Calculated properties

| Formula | Space group | Case | Functional | Remark | Result | observed |
|---|---|---|---|---|---|---|
| MgCdZn3Te5 | R3m | - | PBEsol | - | mh* (harmonic average over directions) 0.256 m_e | - |
| NaSi | Fm-3m | - | vdW-DF-cx | - | formation energy 0.87 eV per atom | - |
| BaAgAs | P63/mmc | -0.75% uniaxial strain along [0001] | PBE | - | average lateral strain 0.131 % | - |
| Hf2CN | Pm | - | TPSS | doubtful: it includes the strain energy of another functional's geometry | formation energy -1.54 eV per atom | - |
| CdMgSe2 | Cm | - | LDA | - | average electron effective mass 0.11 m_e | - |
| Sc4Ir7Co | C2/m | - | MACE-MPA-0 (machine-learned potential) | without LO-TO splitting | highest phonon wavenumber at q = 0 (without LO–TO splitting) 254 cm⁻¹ | - |
| HfZr2N3 | P21/m | - | r²SCAN | - | formation energy -1.93 eV per atom | - |
| BeZn2 | Amm2 | biaxially strained by +0.5% in the (100) plane | PBE | - | mean density of states in a window of roughly ±0.2 eV centred on EF 0.202 states/eV per atom; strain energy Es 0.257 meV atom⁻¹; mean in-plane stress (negative in compression) 0.799 GPa | - |
| Li4Mg2PbSn | R-3m | under uniaxial strain of -1.5% in the [0001] direction | PBEsol | - | calculated Eg 0.00 eV | - |
| NaLiCl2 | P4/mmm | - | GW (G₀W₀@PBE) | - | calculated minimum direct band gap 8.376 eV | - |
| BiTlSe2 | R-3m | - | PBEsol | - | volume per atom 28.8 Å3/atom | - |
| 2H-CuGaO2 | P6_3/mmc | biaxially strained by +1.6% in the (0001) plane | LDA | - | lowest zone-centre optic mode frequency (negative when imaginary) 50.48 cm⁻¹ | - |
| Eu3Ni6Ga2 | Im-3m | - | PBE+U | - | a 9.093 angstrom | - |
| CeNi2SiGe | I4mm | +3.38% [001]/[110] shear strain | SevenNet-l3i5 (machine-learned potential) | - | strain energy Es 2.831 meV atom⁻¹; shearing stress 1.674 GPa | - |
| LuHf2Zr | Pmm2 | - | PBEsol | - | a 3.220 angstrom; lattice constant b 5.077 angstrom; c-axis lattice parameter 5.597 angstrom; density ρ 11.31 g cm⁻³; average nearest-neighbor distance 3.133 angstrom | - |
| ZrO2 | P42/nmc | - | GW (G₀W₀@PBE) | - | calculated Eg 5.56 eV | band gap = 5.8 eV (tetragonal) |
| InGaPAs | R3m | - | PBE | - | lowest zone-centre optic mode frequency (negative when imaginary) 55.95 cm⁻¹ | - |
| WTeO6 | R-3 | - | r²SCAN | doubtful: it includes the strain energy of another functional's geometry | energy difference ΔE with respect to the P4mm phase -47.30 meV atom⁻¹ | - |
| LiInO2 | I4_1/amd | - | rSCAN | - | mh* (harmonic average over directions) 0.968 m_e | - |
| HgZnS2 | P3m1 | -0.8% uniaxial strain along [0001] | rSCAN | - | calculated minimum direct band gap 0.840 eV | - |
| Gd2Mn3Ru | Ama2 | - | PBE+U | - | magnetization M 0.00 μ_B/atom | - |
| HfZrS4 | P2_1/c | - | PBEsol | - | formation energy -1.51 eV per atom | - |
| AuInO3 | C2/c | biaxially strained by -2% in the (010) plane | PBE | - | average electron effective mass 1.02 m_e | - |
| Ba2ZrPbO6 | P4/mmm | - | BLYP | - | volume per atom 16.7 Å3/atom | - |